Sr2Ag2Sn (space group C2/c) by r2SCAN meta-GGA -> Sr-site Vzz 2.41 ×10²¹ V/m², electric field gradient asymmetry η at the strontium nucleus 0.53, Sr quadrupolar coupling magnitude 17.7 MHz, highest zero-field quadrupole resonance frequency of the Sr nuclei 2.89 MHz, Ag-site Vzz 16.8 ×10²¹ V/m², electric field gradient asymmetry η at the silver nucleus 0.15
Ag2 Al1 La2 (space group C2/m) by r2SCAN meta-GGA -> C11 74.8 GPa, C12 48.0 GPa, C13 43.5 GPa, C22 87.6 GPa, C23 37.8 GPa, C33 69.2 GPa
YMgAg4Al2 (space group R-3m) by r2SCAN meta-GGA -> bulk modulus K 83 GPa
Ba3 N2 Sb2 Sr3 (space group P6_3/mmc) by HSE06 hybrid DFT -> computed minimum direct band gap 1.34 eV, computed electronic band gap Eg with SOC included 1.25 eV, computed lowest direct energy gap with spin–orbit effects 1.25 eV
Cr1 Cu2 Pd6 (space group C2/m) by r2SCAN meta-GGA -> free-carrier plasma frequency 2.76 eV, Fermi velocity vF (rms) 2.13 ×10⁵ m/s, resistivity–mean free path product (ρλ) 16.9 ×10⁻¹⁶ Ω m², ωp,min 2.25 eV, highest plasma frequency ωp in any direction 3.01 eV, figure of merit ρλ along the optimal transport axis 13.9 ×10⁻¹⁶ Ω m²
Co1 Cr1 Ir1 W1 (space group Pmmm) by r2SCAN meta-GGA -> magnetic moment 0.24 μB per atom
Ba1 Se4 Tl1 U1 (space group I4mm) by r2SCAN+rVV10 -> E(VB) − E(VB−1) in the spin channel of the valence-band maximum 0.15 eV
Tl2MnCrS4 (space group Fddd) by r2SCAN+rVV10 shifted to the HSE06 gap -> computed absorption onset relative to the band gap 0.17 eV, direct absorption onset at α = 10 μm⁻¹ 2.03 eV, α_direct at λ = 589 nm 15 per μm, ideal solar cell efficiency for a 0.5 μm thick absorber with direct absorption only 26.4 %
Ag1 Cl8 Ir1 Li2 (space group P-1) by HSE06 hybrid DFT -> computed band gap Eg 0.22 eV
Bi1 Cl6 Mg1 Na1 (space group P-31c) by r2SCAN meta-GGA -> r²SCAN energy gap without spin-orbit interaction 4.30 eV
Y(CH3ON)2(HCO2)3 (space group C2) by r2SCAN meta-GGA -> electron effective mass m* 7.80 m_e
BaCuCr2O8 (space group P-1) by HSE06 hybrid DFT -> computed minimum direct band gap 3.19 eV
Cu3 La2 Zn2 (space group Cmcm) by r2SCAN meta-GGA -> La 5d PDOS per atom integrated over occupied states 2.6, occupied La 5d band centre relative to EF -2.25 eV, La 4f PDOS per atom integrated over occupied states 0.2, occupied La 4f band centre relative to EF -1.65 eV, Cu 3d PDOS per atom integrated over occupied states 9.7, occupied Cu 3d band centre relative to EF -3.29 eV
Ni5 P1 Si1 (space group P4/mmm) by r2SCAN meta-GGA -> enthalpy of formation -0.50 eV atom⁻¹
N2 Ta1 Ti1 (space group P4/mmm) by r2SCAN meta-GGA -> mean Bader charge on titanium atoms 1.73 e, mean Bader charge on tantalum atoms 2.09 e, mean Bader charge on nitrogen atoms -1.91 e
KReOBr4 (space group C2/m) by HSE06 hybrid DFT -> computed band gap Eg 0.00 eV